DFT results

With hybrid DFT (HSE06), we obtain for the (11-20) facet of wurtzite MnTe (film thickness 4.4 Å) (remark: not the ground state) a magnetic moment of 2.50 Bohr magnetons per atom.

With hybrid DFT (HSE06), we obtain for In2AlCo3Ir3Hf3 (space group Imm2) a magnetic moment of 0.25 Bohr magnetons per atom.

With DFT (LDA), we obtain for GaRh2Mn (space group Fm-3m) a magnetic moment of 1.02 Bohr magnetons per atom.

Calculations on the (111) facet of MnSb2 (space group Pa-3) (film thickness 3.7 Å) with DFT-PBEsol yield a magnetic moment of 1.02 Bohr magnetons per atom.